Simulation summary

Task: estimate the phonons alone in PBEsol, at 300 K result for BaLa9Al2N8 in P4mm.
Answer: mean free path of electrons at 300 K 3.8 nm

Q: What does r2SCAN give for LiZn5Ti12O30 in #8?
A: The bulk modulus is 166 GPa.

Task: estimate the r2SCAN result for HoAgO2 in #166 (remark: 4f moments left out).
Answer: net magnetic moment 0.00 μB per atom

Task: estimate the r2SCAN result for Ta2SbO6F3 in #5.
Answer: density 6.15 g/cm³, energy above competing phases 23 meV/atom and cohesive energy 5.94 eV/atom

Q: What does r²SCAN+rVV10 give for BiSI in #164?
A: The density is 6.23 g/cm³, the energy above competing phases is 43 meV/atom and the cohesive energy is 2.79 eV/atom.
When BiSI (Pnma) is measured, the density is 6.87 g/cm³ (298 K, X-ray).

Q: What does r2SCAN give for Sr3YbO4 in #221?
A: The net magnetic moment is 0.00 μB per atom.

Task: estimate the r2SCAN result for CaSiP2 in #122.
Answer: net magnetic moment 0.00 μB per atom

Task: estimate the r2SCAN result for Zn2AlSbSe2 in Imm2.
Answer: shear modulus 30 GPa and Young's modulus 77 GPa